DFT results

According to PBE, L10 NiPd (P4/mmm order with 67% unlike pairs) has a D(E) averaged from about 0.4 eV below to about 0.4 eV above EF of 1.468 states/eV per atom, a spin polarization near the Fermi level of -62.24 % and a largest atomic spin magnetic moment of 0.767 μ_B.